Calculated properties

- MnCa<sub>3</sub>Sr<sub>4</sub>O<sub>8</sub> in R-3m: r2SCAN+U isochoric specific heat at 298 K 0.533 J/(g K)
- Mg5Te4Se in P3m1: r2SCAN+rVV10 isochoric specific heat at 298 K 0.328 J/(g K)
- PtNiZnO<sub>4</sub> in Imma: r2SCAN+U isochoric specific heat at 298 K 0.342 J/(g K)
- MnZn<sub>4</sub>Te<sub>5</sub> in I-4: r2SCAN+rVV10 isochoric specific heat at 298 K 0.252 J/(g K)